Compound & Space group & Functional & Density [g/cc] & Nearest-neighbor distance averaged over all atoms [Å] & a [Å] & b lattice parameter [Å] & c [Å] & Interaxial angle β in the conventional cell [degrees] \\
\hline
Ru$_3$Co$_4$Ni & Pm & DFT-PBEsol & 10.79 & 2.456 & 5.043 & 2.573 & 7.090 & 90.04 \\